Within DFT-PBEsol, ordered Ge0.75Si0.25 (space group P3m1) is found to have a lowest ω_opt(Γ) (< 0 if imaginary) of 57.59 cm^-1. Within MACE-MPA-0 (machine-learned potential), Na4SiCO6 (space group C2) is found to have a lowest ω_opt(Γ) (< 0 if imaginary) of -134.9 cm^-1. Within DFT (LDA), AgNO2 (space group Imm2) (uniaxially strained by +2.4% along [100], zero transverse strain) is found to have a lowest ω_opt(Γ) (< 0 if imaginary) of 27.55 cm^-1. GaBP2 (space group R3m) (+2% biaxial strain parallel to (0001)) was studied in PET-OMAD-S (machine-learned potential), where its lowest ω_opt(Γ) (< 0 if imaginary) equals 117.3 cm^-1. Within PET-MAD-S 1.6 (machine-learned potential), Ti4TaC2N3 (space group R3m) is found to have a lowest ω_opt(Γ) (< 0 if imaginary) of 98.12 cm^-1. Within PET-OMAD-S (machine-learned potential), GaSbTe3 (space group Cc) is found to have a lowest ω_opt(Γ) (< 0 if imaginary) of 41.55 cm^-1. GaSc4Al2N7 (space group I4mm) was studied in PET-MAD-S 1.6 (machine-learned potential), where its lowest ω_opt(Γ) (< 0 if imaginary) equals -58.90 cm^-1. Within SevenNet-l3i5 (machine-learned potential), AlB2-type NbB2 (+1% axial strain in the [0001] direction) is found to have a lowest ω_opt(Γ) (< 0 if imaginary) of 318.0 cm^-1. Within DFT-PBE, ordered Sn0.75Si0.25O2 (space group Cmmm) (uniaxially strained by +3% along [001], zero transverse strain) is found to have a lowest ω_opt(Γ) (< 0 if imaginary) of 121.3 cm^-1. Within DFT-r2SCAN, Sc3InAlN5 (space group Cm) (constrained to the Sc3GaAlN5 lattice) is found to have a lowest ω_opt(Γ) (< 0 if imaginary) of 150.5 cm^-1, an average high-frequency dielectric constant of 7.857 and a polarization-averaged long-wavelength refractive index of 2.803. famatinite Ga0.75Al0.25As was studied in MACE-MPA-0 (machine-learned potential), where its lowest ω_opt(Γ) (< 0 if imaginary) equals 84.68 cm^-1. Within DFT-PBEsol, TiC2O6 (space group C222) is found to have a lowest ω_opt(Γ) (< 0 if imaginary) of -98.34 cm^-1. TiTaRuCu (space group F-43m) (at p = 4 GPa) was studied in DFT-PBE, where its lowest ω_opt(Γ) (< 0 if imaginary) equals 126.5 cm^-1. CaCu5-type SrCu5 (space group P6/mmm) (-2% biaxial strain in the (0001) plane) was studied in DFT-PBEsol, where its lowest ω_opt(Γ) (< 0 if imaginary) equals 83.36 cm^-1. Within PET-OMat-S (machine-learned potential), Ag2SnWO6 (space group R-3) is found to have a lowest ω_opt(Γ) (< 0 if imaginary) of 65.63 cm^-1. TiTa (space group Cmmm) (+2% biaxial strain in the (001) plane) was studied in DFT-PBEsol, where its lowest ω_opt(Γ) (< 0 if imaginary) equals -68.55 cm^-1. Within Tersoff (force field), Ge11Si (space group Cm) is found to have a lowest ω_opt(Γ) (< 0 if imaginary) of 109.2 cm^-1. zinc-blende InAs (+0.75% biaxial strain parallel to (110)) was studied in GFN1-xTB (tight binding), where its lowest ω_opt(Γ) (< 0 if imaginary) equals 224.5 cm^-1. Within DFT-PBE, TiSnO4 (space group Pnc2) (-2.4% axial strain in the [010] direction) is found to have a lowest ω_opt(Γ) (< 0 if imaginary) of 145.2 cm^-1, an average high-frequency dielectric constant of 5.565 and a polarization-averaged long-wavelength refractive index of 2.359. Within DFT-PBE, a 2D slab of WS2 (under an in-plane biaxial strain of +1.5%) is found to have a lowest ω_opt(Γ) (< 0 if imaginary) of 284.4 cm^-1. Within Buckingham (force field), columbite TiO2 (+1% axial strain in the [001] direction) is found to have a lowest ω_opt(Γ) (< 0 if imaginary) of 227.1 cm^-1. WMoS2Se2 (space group P-6m2) was studied in PET-OMat-S+D3(BJ) (machine-learned potential), where its lowest ω_opt(Γ) (< 0 if imaginary) equals 27.44 cm^-1. Within DFT-PBEsol, ordered MgS0.5Se0.5 (space group P-4m2) (+0.8% axial strain in the [001] direction) is found to have a lowest ω_opt(Γ) (< 0 if imaginary) of 95.86 cm^-1, an average high-frequency dielectric constant of 4.436, a polarization-averaged long-wavelength refractive index of 2.106 and a birefringence Δn (ne − no) of 0.002. Within PET-OMat-S (machine-learned potential), VCrP8 (space group C2) is found to have a lowest ω_opt(Γ) (< 0 if imaginary) of 143.8 cm^-1. MoPtSi (space group F-43m) was studied in DFT (LDA), where its lowest ω_opt(Γ) (< 0 if imaginary) equals 224.8 cm^-1. Within rev-vdW-DF2, ordered GaTe0.5Se0.5 (space group R3m) (-3.6% (0001) biaxial strain, out-of-plane dimension fixed) is found to have a lowest ω_opt(Γ) (< 0 if imaginary) of 50.03 cm^-1. Within DFT-PBEsol, CaMgGe (space group F-43m) (-3% biaxial strain parallel to (111)) is found to have a lowest ω_opt(Γ) (< 0 if imaginary) of 202.1 cm^-1. WMoO6 (space group P4mm) (at 9 GPa) was studied in DFT-PBEsol, where its lowest ω_opt(Γ) (< 0 if imaginary) equals -257.3 cm^-1. Within DFT-PBE, rock-salt SrTe (+0.8% biaxial strain parallel to (001)) is found to have a lowest ω_opt(Γ) (< 0 if imaginary) of 101.7 cm^-1. antifluorite Li2O (+2% biaxial strain parallel to (111)) was studied in PBE+D3(BJ), where its lowest ω_opt(Γ) (< 0 if imaginary) equals 436.9 cm^-1. Within PET-OMAD-S (machine-learned potential), CuO (space group P4_2/mmc) (-0.75% biaxial strain parallel to (001)) is found to have a lowest ω_opt(Γ) (< 0 if imaginary) of 162.0 cm^-1. ordered PbSe0.5Te0.5 (space group P3m1) was studied in DFT-PBE, where its lowest ω_opt(Γ) (< 0 if imaginary) equals 29.39 cm^-1.